r2SCAN+U run on KMn₃FeO₈ (Cm) finished: volume = 10.8 Å³ per atom
r2SCAN run on SrAgAl (P2₁/c) finished: volume = 25.8 Å³ per atom
r2SCAN run on YMn₄S₈ (R3̄m) finished: volume = 21.0 Å³ per atom
r2SCAN run on SrPd₂In₂ (P4/nmm) finished: volume = 23.5 Å³ per atom